Computed values

Compound; Space group; Functional; Enthalpy of formation [eV/atom]
tetragonal TlBCl4; I4_1/amd; r²SCAN; -1.1